Calculated properties

Crystal & Symmetry & Theory & Remark & Result \\
\hline
NbIr2Pt & P4/mmm & LDA (VWN) & doubtful: it includes the strain energy of another functional's geometry & energy of mixing from NbIr3 and NbPt3 in the Pm-3m structure 0.918 meV/atom \\
monoclinic Cs$_{4}$AuAgAs$_{2}$ & #12 & r2SCAN+D3(BJ)-ATM & doubtful & static dielectric constant 11.6 \\
rhombohedral LaPdGaZn & #160 & TASK & - & computed band gap 0.00 eV \\
hexagonal ordered Zr$_{0.5}$Ti$_{0.5}$N & #187 & PBEsol & - & resistivity times mean free path, ρλ (in the basal plane) 22.67 10⁻¹⁶ Ω m²; resistivity times mean free path, ρλ (along c) 8.053 10⁻¹⁶ Ω m² \\